Calculations on the (112) surface of Ba5Pt2Ga2O5 [P4/nmm] with r2SCAN yield an E_surf of 0.53 J m⁻².

Calculations on NaLa2Sc3 [P-3m1] with r2SCAN (remark: the magnetic order is undecided) yield a largest local moment of 0.59 Bohr magnetons, a saturation magnetization of 0.02 T, an abs(P(E_F)) of 31 % and an energy of the lowest non-ferromagnetic order relative to the ferromagnetic state of 4 meV per magnetic atom.

With r2SCAN, we obtain for InLaO12Sb2Ti2 [P2/c] a crystal density of 5.75 g/cm3, a decomposition energy ΔE_d (compound minus competing phases) of 14 meV per atom and an atomization energy per atom of 5.59 eV/atom.

With rev-vdW-DF2, we obtain for BiSe6Sn5 [C2/m] a net magnetization of 0.00 μB per atom.

With r²SCAN+rVV10, we obtain for Cd2TeI2 [I-4m2] a B_0 of 18 GPa.

Calculations on the (0001) face of Au4C3Ta5 [P-3m1] with r2SCAN yield an adsorption energy of intact H2O (r²SCAN) of -0.32 eV.

With r²SCAN+rVV10, we obtain for the (0001) face of AcNaS2 [R-3m] an E_surf of 0.49 J m⁻².

Calculations on HfLuN2 [Fd-3m] with r2SCAN yield a net magnetization of 0.00 μB per atom.

Calculations on an oxygen vacancy defect in LaO6SbSrZn [Pc] with the study of a defect in HSE06 (with r²SCAN's lattice and size correction) yield an E_C − E_D (HSE06) of 1.75 eV and a distance of the deepest anion-vacancy transition level from the closest band edge in HSE06 of 1.75 eV.

Calculations on Mo2CoAl3 [P63/mmc] with r2SCAN yield a crystal density of 6.72 g/cm3, a decomposition energy ΔE_d (compound minus competing phases) of 85 meV per atom, an atomization energy per atom of 4.77 eV/atom and a density of states at the Fermi energy of 0.62 per eV per atom.

Calculations on Ba2IrO5 [Pnma] with r2SCAN yield a crystal density of 7.53 g/cm3, a decomposition energy ΔE_d (compound minus competing phases) of -19 meV per atom and an atomization energy per atom of 5.24 eV/atom.

Calculations on B12C2Si [Cm] with r2SCAN yield a crystal density of 2.65 g/cm3 and an atomization energy per atom of 6.35 eV/atom.

With r²SCAN+rVV10, we obtain for Ce2I2Te [R-3m] a cell volume per atom of 37.6 Å³ per atom.

Calculations on Bi4CsHf2NaTa32 [P4/mmm] with r²SCAN+rVV10 yield an E_f of -0.02 eV/atom.

Calculations on CsNb3O10Ra2 [P4/mmm] with r2SCAN yield a crystal density of 6.60 g/cm3, a decomposition energy ΔE_d (compound minus competing phases) of 9 meV per atom and an atomization energy per atom of 6.19 eV/atom.

With r2SCAN, we obtain for Rb3S12Sc8 [C2/m] a crystal density of 3.34 g/cm3, a decomposition energy ΔE_d (compound minus competing phases) of 12 meV per atom, an atomization energy per atom of 5.13 eV/atom and a density of states at the Fermi energy of 0.28 per eV per atom.

With r2SCAN, we obtain for CoGe2Rh [Pmc21] a modulus of rigidity (G) of 87 GPa and a Young's modulus (Y) of 222 GPa.

With r2SCAN, we obtain for LaNi2P2 [I4/mmm] a modulus of rigidity (G) of 50 GPa and a Young's modulus (Y) of 129 GPa.

Calculations on CsZn4As3 [P4/mmm] with G0W0 with spin-orbit coupling yield a calculated E_gap of 0.67 eV.

With r²SCAN+rVV10, we obtain for C5Cu6N [P3m1] a crystal density of 6.76 g/cm3, an atomization energy per atom of 5.45 eV/atom and a density of states at the Fermi energy of 0.241 per eV per atom.

With an optimally tuned hybrid with spin-orbit coupling, we obtain for Cs4MgO8PoRb2V2 [P-3m1] a calculated E_gap of 2.97 eV.

Calculations on AsO6Pr3 [Cc] with r2SCAN yield a crystal density of 6.05 g/cm3.

With r2SCAN, we obtain for La4GeN2 [Cmcm] a crystal density of 6.71 g/cm3, a decomposition energy ΔE_d (compound minus competing phases) of 66 meV per atom, an atomization energy per atom of 5.32 eV/atom and a density of states at the Fermi energy of 0.53 per eV per atom.

With r2SCAN, we obtain for Cu4Ni2Sn5 [C2/c] a crystal density of 8.60 g/cm3, a decomposition energy ΔE_d (compound minus competing phases) of 9 meV per atom, an atomization energy per atom of 3.80 eV/atom and a density of states at the Fermi energy of 0.31 per eV per atom.

Calculations on Ni7O8 [Fm-3m] with HSE06 yield a largest local moment of 1.68 Bohr magnetons, a saturation magnetization of 0.00 T and an energy of the lowest non-ferromagnetic order relative to the ferromagnetic state of -101 meV per magnetic atom.

With r2SCAN, we obtain for the (310) face of CaGaS4Y4 [I4/m] (remark: on (310), N next to Y, H to Ga and Y) a NH3 dissociation barrier relative to the adsorbed molecule at the r2SCAN level of 0.82 eV and an E_TS(NH3 dissociation, r²SCAN) of -0.14 eV.

Calculations on AsLa4N3 [Pmmn] with r2SCAN yield a net magnetization of 0.00 μB per atom.

With a hydrogen-like model (on r²SCAN+rVV10's band mass), we obtain for the hydrogen interstitial in PdPtS2 [P42/m] (remark: a hydrogen-like estimate) an E_C − E_D of 0.03 eV and a depth of the deepest CTL from the closest band edge of 0.03 eV.

With r²SCAN+rVV10, we obtain for BiLi3O6Zn2 [C2/m] a modulus of rigidity (G) of 60 GPa and a Young's modulus (Y) of 152 GPa.

With r²SCAN+U, we obtain for KLiNi6O12Sb2 [C2/m] a B_0 of 77 GPa.

With r2SCAN, we obtain for AgPd11ScSm12Sn11 [Amm2] a modulus of rigidity (G) of 41 GPa and a Young's modulus (Y) of 108 GPa.

With HSE06, we obtain for Hf5O13Y2 [P1] a calculated E_gap of 6.10 eV.